Crystal & Symmetry & Functional & Remark & Result \\
\hline
ZnSn$_7$(SCN)$_8$F$_8$ & Cm & r2SCAN+rVV10 & - & net moment 0.00 μB per atom \\
PbW$_{17}$Se$_{36}$ & P$\bar{6}$m2 & r2SCAN+rVV10 & - & density 9.00 g/cm³; energy above competing phases 85 meV/atom; cohesive energy 5.02 eV/atom \\
InCrO$_3$ & R3c & r2SCAN+rVV10 & the magnetic order is undecided & net moment 0.60 μB per atom \\
Ti7NbO16 & Immm & r2SCANh & - & net moment 0.02 μB per atom \\